Computed values

r2SCAN meta-GGA run on Au₆YCa₅ (Immm) finished: electronic density of states N(EF) with SO coupling = 0.61 per eV per atom
r2SCAN meta-GGA run on In₂AuBaGe (I4mm) finished: electronic density of states N(EF) with SO coupling = 0.28 per eV per atom